DFT results

Si on Ga's site near the interface of Si3N4 on the polar faces of GaN (5.9 Å into the GaN from interface 1, the Ga face, (0001), of GaN against Si3N4, at a site bonded to 4 N) was studied in HSE06 (remark: one site in one model; shallow levels aren't counted), where its charge state stable throughout the band gap of GaN equals 1 e. a Ga dangling bond (backed by three N) with added H near the interface of SiO2 on the polar faces of GaN (0.7 Å into the GaN from interface 1, the Ga face, (0001), of GaN against SiO2) was studied in r²SCAN (remark: one site in one model; shallow levels aren't counted; a lower structure may be missing), where its charge state stable throughout the band gap of GaN equals 0.00 e.